As(C3H2O4)(OH)4⁻ (aq), trigonal bipyramidal, singlet, ligand bound by 1 carboxyl O; ligand, in any protonation state: malonate by B3LYP-D4/C-PCM with no outer waters => As–O(carboxyl) distance 1.975 angstrom, minimum As–OH bond distance 1.733 angstrom, As–OH bond length (max) 1.793 angstrom